Computed values

- 3C-aluminum nitride, +2.4% strain along [111], no Poisson relaxation: PBE E(ε) − E(0) 7.969 meV atom⁻¹, axial stress under uniaxial loading (tensile positive) 9.881 GPa
- zinc metasilicate (#8), biaxial ε_∥ = -1%, (001) plane: PBEsol E(ε) − E(0) 2.063 meV atom⁻¹, half-trace of the in-plane stress tensor (compression negative) -3.036 GPa
- Au6Cs4S5 (#157), uniaxially strained by -1.5% along [11-20]: PET-OMat-S+D3(BJ) (machine-learned potential) E(ε) − E(0) 0.235 meV atom⁻¹, axial stress under uniaxial loading (tensile positive) -0.180 GPa
- GeSi4 (#160), shear strain of +2.25% between the [11-20] and [1-100] directions: Tersoff (force field) E(ε) − E(0) 1.897 meV atom⁻¹, shear stress τ 1.314 GPa
- ScTaP2 (P-3m1), +1% biaxial strain in the (0001) plane: PET-MAD-S 1.6 (machine-learned potential) E(ε) − E(0) 2.343 meV atom⁻¹, half-trace of the in-plane stress tensor (compression negative) 2.150 GPa
- B3N2P (#44), shear strain of +1.5% between the [001] and [100] directions: GFN1-xTB (tight binding) E(ε) − E(0) 1.434 meV atom⁻¹, shear stress τ 3.938 GPa
- Ni6SbTe2 (#107), biaxial ε_∥ = -1%, (110) plane: PET-MAD-S 1.6 (machine-learned potential) E(ε) − E(0) 1.349 meV atom⁻¹, half-trace of the in-plane stress tensor (compression negative) -1.439 GPa
- SnSi5 (P3m1), -1.2% biaxial strain in the (0001) plane: PET-OMAD-S (machine-learned potential) E(ε) − E(0) 3.063 meV atom⁻¹, half-trace of the in-plane stress tensor (compression negative) -1.895 GPa
- Sn2TiS5Se (#156), uniaxially strained by +1.5% along [0001]: PBE+D3(BJ) E(ε) − E(0) 0.188 meV atom⁻¹, axial stress under uniaxial loading (tensile positive) 0.455 GPa
- SnSiO4 (#9), -1.5% strain along [100], no Poisson relaxation: SevenNet-0 (machine-learned potential) E(ε) − E(0) 0.765 meV atom⁻¹, axial stress under uniaxial loading (tensile positive) -0.731 GPa
- Hg2STe (P3m1), -2% uniaxial strain along [0001]: PBEsol E(ε) − E(0) 2.358 meV atom⁻¹, axial stress under uniaxial loading (tensile positive) -1.184 GPa
- SnPdAg2 (#6), biaxial ε_∥ = -2%, (001) plane: SevenNet-l3i5 (machine-learned potential) E(ε) − E(0) 4.502 meV atom⁻¹, half-trace of the in-plane stress tensor (compression negative) -1.932 GPa
- B20 ruthenium monosilicide, biaxial ε_∥ = +1.2%, (001) plane: LDA E(ε) − E(0) 3.465 meV atom⁻¹, half-trace of the in-plane stress tensor (compression negative) 3.640 GPa
- AlGaN2 (#156), uniaxially strained by -1% along [1-100]: MACE-MPA-0 (machine-learned potential) E(ε) − E(0) 0.965 meV atom⁻¹, axial stress under uniaxial loading (tensile positive) -2.755 GPa
- CdRbSb (#129), biaxial ε_∥ = +1.2%, (001) plane: r²SCAN E(ε) − E(0) 1.230 meV atom⁻¹, half-trace of the in-plane stress tensor (compression negative) 0.537 GPa
- In3Sn2 (Fmmm), +2.4% biaxial strain in the (001) plane: LDA (remark: doubtful) E(ε) − E(0) 2.747 meV atom⁻¹
- Sn4ZnCdO10 (#38), biaxial ε_∥ = +1%, (010) plane: MACE-MPA-0 (machine-learned potential) E(ε) − E(0) 1.780 meV atom⁻¹, half-trace of the in-plane stress tensor (compression negative) 2.009 GPa
- trigonal GST, biaxial ε_∥ = -0.8%, (0001) plane: rVV10 E(ε) − E(0) 0.953 meV atom⁻¹, half-trace of the in-plane stress tensor (compression negative) -0.614 GPa
- WTaS4, isolated sheet, uniaxial strain of +1.5% parallel to the shortest primitive vector: CHGNet 0.3.0 (machine-learned potential) E(ε) − E(0) 1.409 meV atom⁻¹, σ_2D (uniaxial, tensile positive) 0.928 N/m
- Ti3HfN4 (#12), biaxial ε_∥ = -3%, (100) plane: r²SCAN (remark: doubtful) E(ε) − E(0) 32.82 meV atom⁻¹
- Pb3S2Te (#139), uniaxially strained by -1.5% along [001]: PET-OMat-S (machine-learned potential) E(ε) − E(0) 2.423 meV atom⁻¹, axial stress under uniaxial loading (tensile positive) -1.757 GPa
- TiWRh2 (P4/mmm), +1.6% biaxial strain in the (001) plane, other dimensions held: PBEsol (remark: doubtful) E(ε) − E(0) 12.24 meV atom⁻¹
- In8Te2Se5S, isolated sheet, uniaxial strain of +3% in the sheet plane, transverse to the shortest primitive vector, no Poisson relaxation: MACE-MPA-0 (machine-learned potential) E(ε) − E(0) 4.855 meV atom⁻¹, σ_2D (uniaxial, tensile positive) 1.363 N/m
- Ge5Si3 (R3m), +1.5% uniaxial strain along [0001]: GFN1-xTB (tight binding) E(ε) − E(0) 1.851 meV atom⁻¹, axial stress under uniaxial loading (tensile positive) 1.674 GPa